First-principles data

Calculations on holes in monoclinic Y2O2(O2) [C2/m] with r2SCAN with spin–orbit coupling yield a highest power factor over relaxation time (300 K) of 25 ×10¹⁰ W/(m K² s), a highest power factor over relaxation time (600 K) of 46 ×10¹⁰ W/(m K² s) and a highest power factor over relaxation time (900 K) of 54 ×10¹⁰ W/(m K² s).

With DFT-HSE06, we obtain for layered Li2MnO3 an electronic permittivity of 4.78, a refractive index of 2.19, a birefringence of 0.420, a reflectance below the gap of 0.139 and an electronic polarisability of 6.57 Å³ per formula unit.

Calculations on monoclinic La3AgO6 [P2/m] with DFT-r2SCAN yield an electronic permittivity of 5.23, an ionic permittivity of 13.7, a refractive index of 2.29, a birefringence of 0.393, a reflectance below the gap of 0.153 and an electronic polarisability of 21.6 Å³ per formula unit.

Calculations on tetragonal AgGaSiS4 [I-4] (300 K) with DFT-r2SCAN yield a frequency below which heat is carried (50%) of 28 cm-1 and a frequency below which heat is carried (90%) of 99 cm-1.